Calculated properties

Crystal  Space group  System  Functional  Remark  Result
rubidium rhenium iodide (Rb2ReI6)  Fm-3m, cubic  (111)-oriented surface, 6.5 Å film  r2SCAN  not the ground state  surface energy 0.06 J/m²
La-Rh-Ag-Sn compound La2Rh4AgSn3  C222, orthorhombic  Pb_Sn center (8-fold site), 1 in 9  rev-vdW-DF2  -  density of states within about 0.4 eV of the Fermi level 0.582 states/eV per atom
TlCoCl3  P63/mmc  (10-10) surface, 17.6 Å film  WC  -  density of states within about 0.2 eV of the Fermi level 0.903 states/eV per atom; spin polarisation near the Fermi level -99.83 %; largest spin moment on one atom 2.419 μB
Sc-Ru-Ga compound ScRuGa5  P4/mmm, tetragonal  Ga_Sc^0 center, 28-atom cell  r2SCAN+D3(BJ)  -  density of states within about 0.4 eV of the Fermi level 0.397 states/eV per atom
Ga2AlB2As5  R3m  Ge substituting for Ga (site 2 of 2), 1 in 6  r2SCAN  -  lattice constant a 3.766 Å; lattice constant c 46.83 Å; mean distance from the doped site to its 4 nearest neighbours 2.433 Å; change in volume per atom 0.438 %
AgZn4  C2/m  (001) surface, 16.5 Å film  vdW-DF3-opt2  doubtful  density of states within about 0.2 eV of the Fermi level 0.278 states/eV per atom
Se2S  C2, monoclinic  -  r2SCAN+D3(BJ)  -  lattice constant a 20.50 Å; lattice constant b 13.47 Å; lattice constant c 12.17 Å
V4Co5Pd  Cm  -  PBEsol  -  density of states within about 0.4 eV of the Fermi level 1.238 states/eV per atom; spin polarisation near the Fermi level -0.56 %; largest spin moment on one atom 0.136 μB; energy of mixing from V2Co3 and V2Pd3 in the Cmcm structure 38.24 meV/atom
strontium tin sulfide (SrSnS3)  R-3, rhombohedral  vanadium at the tin position, 1 in 6  r2SCAN+D3(BJ)  -  net spin moment of the cell 1 μB; largest spin moment on one atom 1.046 μB
KLiS  -  (100) film, about 13 Å thick, with Rb for the outermost K  HISS+SOC  -  calculated smallest direct gap 3.660 eV
scandium cadmium zinc oxide (Sc4CdZnO8)  F-43m, cubic  V_Sc^0 center, 28-atom cell, from the pure elements  r2SCAN  -  defect formation energy 13.98 eV
palladium gold antimonide (Pd5Au2Sb)  I4/mmm, tetragonal  (100)-oriented surface, 4.1 Å film  PET-OMat-S (machine-learned potential)  -  surface energy 1.13 J/m²
MgPb5SSe5  P2/m  P substituting for Se (next to 6 Pb), 1 in 10  r2SCAN  -  calculated widest gap near the Fermi level 0.446 eV; calculated gap between filled and empty levels 0.000 eV
aluminum nitride  R3m, rhombohedral  P_N center (site 2 of 5), 1 in 35  PBEsol  -  substitution energy 4.15 eV
cadmium zinc sulfide (Cd3Zn2S5)  Imm2, orthorhombic  (100)-oriented surface, 4.0 Å film  r2SCAN+D3(BJ)  -  calculated band gap 2.70 eV
zirconium titanium tin selenide (ZrTi2SnSe8)  P2, monoclinic  -  r2SCAN+D3(BJ)  -  volume 24.1 Å³ per atom
yttrium platinum phosphide (YPt3P)  I4mm, tetragonal  (100)-oriented surface, 5.9 Å film  r2SCAN  -  surface energy 1.64 J/m²
Al3B2As5  I-4m2, tetragonal  V_Al^0 center (site 1 of 2), 50-atom cell  HSE06  doubtful: the moment doesn't fit the electron count, so bands are partly filled on this k-mesh  calculated widest gap near the Fermi level 0.451 eV; calculated gap between filled and empty levels 0.000 eV; net spin moment of the cell 0.503 μB; largest spin moment on one atom 0.090 μB
LiAg2PO4  I-4, tetragonal  -  r2SCAN  -  lattice constant a 4.892 Å; lattice constant c 8.159 Å; density 5.404 g/cm³; mean distance to the nearest neighbour 1.802 Å; mean distance from Ag to its 4 nearest neighbours 2.385 Å
eta2-AlCu  C2/m  Hg substituting for Al (next to 3 Al and 8 Cu), 20% Hg  r2SCAN  -  density of states within about 0.4 eV of the Fermi level 0.229 states/eV per atom
chromium nickel boride (Cr2NiB2)  Immm, orthorhombic  (010)-oriented surface, 10.8 Å film  HSE06  -  calculated band gap 0.00 eV
ZrNb2CN2  P-3m1  Hf substituting for Zr, 1 in 4  r2SCAN  doubtful  substitution energy 0.03 eV
magnesium cadmium sulfide (MgCdS2)  Cm, monoclinic  -  HSE06  -  calculated band gap 3.16 eV
V-Ni compound VNi3  Pmmn, orthorhombic  (100)-oriented surface, 8.1 Å film  MS1  -  work function 4.94 eV
Ti3SiO8  Pm, monoclinic  V_Ti^0 center (site 1 of 3), 24-atom cell  PBEsol  -  net spin moment of the cell 2 μB; largest spin moment on one atom 0.837 μB
Y4Se3O2  C2/m, monoclinic  Te_Se center (6-fold site), 1 in 9  SCAN+rVV10  doubtful: it includes the strain energy of another functional's geometry  substitution energy 1.68 eV
YFe4Ni8  C2/m  neutral Fe-on-Ni antisite (14-fold site), 26-atom cell, from the pure elements  r2SCAN+rVV10  doubtful: it includes the strain energy of another functional's geometry  defect formation energy -0.13 eV
Ba2S  P4/nmm  P substituting for S, 1 in 8  r2SCAN  -  density of states within about 0.4 eV of the Fermi level 0.723 states/eV per atom
barium strontium bismuth oxide (BaSrBi4O12)  C2/m, monoclinic  -  SevenNet-l3i5 (machine-learned potential)  -  bulk modulus 63 GPa
Pt6Ba2GeAs  R-3m, rhombohedral  P_As center, 1 in 4  r2SCAN-L  doubtful: it includes the strain energy of another functional's geometry  substitution energy -0.76 eV
Sn3Ge3Se3STe2  Cm, monoclinic  -  AM05  doubtful: it includes the strain energy of another functional's geometry  energy of mixing from Sn3Ge3Se4Te2 and Sn3Ge3S4Te2 in the Cm structure -1.789 meV/atom
Sc-Ag compound ScAg8  I4/mmm, tetragonal  (100)-oriented surface, 8.6 Å film  HSE06  doubtful: it includes the strain energy of another functional's geometry  surface energy 0.94 J/m²